r2SCAN gives Sr2Pd4Ge3Bi [P-4m2] an interband ε2 (0.5 eV) of 57, an interband ε2 (0.75 eV) of 49, an interband ε2 (1 eV) of 36, an interband ε2 (1.25 eV) of 25, an interband ε2 (1.5 eV) of 17 and an interband ε2 (2 eV) of 11.

r2SCAN predicts that ZnP3 (zinc phosphide) [Pmmn] has a mean Bader basin volume (Zn) of 14.3 Å³ and a mean Bader basin volume (P) of 20.0 Å³.

r2SCAN+rVV10 predicts that RbTcHCl6 [P1] has a nearest neighbours (H–Cl) of 1.43 Å, a nearest neighbours (Tc–Cl) of 2.33 Å and a nearest neighbours (Rb–Cl) of 3.41 Å.

r2SCAN gives Zr4Nb2Ge3C3 [C2/c] a mean Bader charge (Zr) of 1.67 e, a mean Bader charge (Nb) of 1.33 e, a mean Bader charge (Ge) of -1.07 e and a mean Bader charge (C) of -2.05 e.

r2SCAN predicts that Er3Rh3Ga8 [Immm] has a mean Bader basin volume (Er) of 15.9 Å³, a mean Bader basin volume (Rh) of 19.3 Å³ and a mean Bader basin volume (Ga) of 17.5 Å³.

r2SCAN+rVV10 shifted to the HSE06 gap predicts that Rb3CeSc2Se6 (rubidium cerium scandium selenide) [C2/m] has a theoretical onset above band gap of 0.54 eV, an onset of direct absorption at 10 per μm of 4.97 eV, a direct absorption at 589 nm of 0.00 per μm and an efficiency of an ideal solar cell 0.5 μm thick by direct absorption of 2.6 %.

r2SCAN predicts that Sr3Pd7Sb2 (strontium palladium antimonide) [P2/m] has a states at the Fermi level of 0.36 per eV per atom.

r2SCAN predicts that the Sc-Ag-Al compound ScAg2Al [Fm-3m] has a plasma frequency of 4.90 eV, a rms Fermi velocity of 6.65 ×10⁵ m/s and a resistivity times mean free path of 14.2 ×10⁻¹⁶ Ω m².

r2SCAN predicts that the Ti-Zn-Al compound TiZnAl2 [P4/mmm] has an interband ε2 (3 eV) of 12 and an interband ε2 (5 eV) of 18.

r2SCAN+rVV10 gives Cu2C4N2H4SI2 [P-1] a mean Bader charge (Cu) of 0.45 e, a mean Bader charge (C) of 0.45 e, a mean Bader charge (N) of -1.30 e, a mean Bader charge (H) of 0.22 e, a mean Bader charge (S) of -0.05 e and a mean Bader charge (I) of -0.47 e.

r2SCAN gives the Hf-Ti-Ru-Rh compound HfTiRuRh [F-43m] a unscreened plasma energy of free electrons of 4.65 eV, a lowest plasmon of 12.55 eV, a sunlight absorbed by an opaque piece of 44 %, a daylight through a 10 nm film of 29 % and a mean interband ε2 from 800 to 2500 nm of 29.

r2SCAN+U shifted to the HSE06 gap gives Ba2GaMoO6 (barium gallium molybdenum oxide) [I4/mmm] a theoretical onset above band gap of 1.66 eV, an onset of direct absorption at 10 per μm of 3.27 eV, a direct absorption at 589 nm of 0.32 per μm and an efficiency of an ideal solar cell 0.5 μm thick by direct absorption of 3.1 %.

r2SCAN gives Y3NiB7 (yttrium nickel boride) [Cmcm] a field gradient Vzz (Ni) of -2.25 ×10²¹ V/m², a field gradient's asymmetry (Ni) of 0.49, a quadrupole coupling size (Ni) of 8.81 MHz and a highest NQR line (Ni) of 4.58 MHz.

r2SCAN+rVV10 gives ordered SrSe0.75S0.25 [P2/c] an elastic constant (C11) of 88.8 GPa, an elastic constant (C12) of 24.1 GPa, an elastic constant (C13) of 32.5 GPa, an elastic constant (C22) of 88.8 GPa, an elastic constant (C23) of 32.6 GPa and an elastic constant (C33) of 80.3 GPa.

r2SCAN gives Sc2Mg2Rh [I4/mmm] a width of hyperbolic range of 0.00 eV and a mean interband ε2 from 800 to 2500 nm of 36.

r2SCAN predicts that Hf4CuSi3 (hafnium copper silicide) [Pmm2] has an elastic constant (C11) of 222 GPa, an elastic constant (C12) of 127 GPa, an elastic constant (C13) of 93.9 GPa, an elastic constant (C22) of 266 GPa, an elastic constant (C23) of 82.2 GPa and an elastic constant (C33) of 315 GPa.

r2SCAN predicts that α-magnesium silver antimonide has a quadrupole coupling size (Sb) of 89.5 MHz and a highest NQR line (Sb) of 26.6 MHz.

r2SCAN predicts that Ni4AlGe [Pmc21] has a states at the Fermi level per eV per atom of its element (Ni 3d) of 0.39, a states at the Fermi level per eV per atom of its element (Al 3p) of 0.17, a states at the Fermi level per eV per atom of its element (Ge 4s) of 0.025 and a states at the Fermi level per eV per atom of its element (Ge 4p) of 0.19.

r2SCAN predicts that the Gd-Zn compound Gd6Zn23 [Fm-3m] has a mean Bader basin volume (Gd) of 20.3 Å³ and a mean Bader basin volume (Zn) of 16.5 Å³.

r2SCAN+U predicts that Cs2Cu3HfF12 (cesium copper hafnium fluoride) [R-3m] has an energy above hull of 1 meV/atom, a density of 4.75 g/cm³ and a formation energy with spin-orbit coupling of -2.803 eV/atom.

r2SCAN predicts that Mn6AlGe (manganese aluminum germanide) [P4/mmm] has an electrons per atom (filled shells, Mn 3d) of 5.7, a band centre from the Fermi level (filled shells, Mn 3d) of -2.82 eV, an electrons per atom (filled shells, Al 3p) of 2.7, a band centre from the Fermi level (filled shells, Al 3p) of -3.49 eV, an electrons per atom (filled shells, Ge 4s) of 1.5 and a band centre from the Fermi level (filled shells, Ge 4s) of -9.40 eV.

r2SCAN gives rhombohedral dysprosium oxyfluoride (remark: 4f levels left out) an energy above hull of 0.0 meV/atom and a density of 8.40 g/cm³. Experiment gives DyOF (phase not stated) a density of 8.18 g/cm³.

r2SCAN predicts that YVMnSi2 (yttrium vanadium manganese silicide) [I-4m2] has a states at the Fermi level of 0.50 per eV per atom.

r2SCAN predicts that Sm2Fe2O3Se2 [I4/mmm] (remark: 4f levels left out; 4f moments left out) has a gap slope with pressure of -3.6 meV/GPa, a theoretical gap slope with log volume of 0.30 eV, a theoretical least direct gap slope with log volume of 0.25 eV, a log moment slope with log volume of 0.12 and a hydrostatic bulk modulus of 84.1 GPa.

r2SCAN shifted to the HSE06 gap predicts that K3LiZr3S8 [R-3m] has a theoretical onset above band gap of 0.12 eV, an onset of direct absorption at 10 per μm of 3.03 eV, a direct absorption at 589 nm of 7.1 per μm and an efficiency of an ideal solar cell 0.5 μm thick by direct absorption of 22.4 %.

r2SCAN+rVV10 gives C8H19N2O2PS2 [P-1] an electrons per atom (filled shells, C 2p) of 2.9, a band centre from the valence band top (filled shells, C 2p) of -4.96 eV, an electrons per atom (filled shells, H 1s) of 0.6, a band centre from the valence band top (filled shells, H 1s) of -5.05 eV, an electrons per atom (filled shells, P 3p) of 1.4 and a band centre from the valence band top (filled shells, P 3p) of -6.48 eV.

r2SCAN predicts that titanium [P63/mmc] has a net moment of 0.05 μB/atom.

r2SCAN predicts that Mg4Pd5Sb4 (magnesium palladium antimonide) [R3m] has an absorption of a small sphere in water (400 to 700 nm) of 19 μm²/μm³ and an absorption of a small sphere in water (700 to 1350 nm) of 11 μm²/μm³.

r2SCAN+U+rVV10 predicts that Fr4FeSbCl12 [P4/mmm] has an electron mass (in the ab plane) of 1.5 m_e and an electron mass (along c) of 4.3 m_e.

r2SCAN predicts that the Sr-Ag-Al compound Sr3Ag4Al2 [C2/m] has a permittivity at 633 nm (ε1) of -8.5 and a permittivity at 633 nm (ε2) of 14.

r2SCAN predicts that the Mn-Ir-Al compound Mn3Ir4Al [Pmmm] has a largest spin moment within a sphere of 3.79 μB.

r2SCAN gives Fe2Bi3 [R-3c] a mean Bader charge (Fe) of 0.22 e and a mean Bader charge (Bi) of -0.15 e.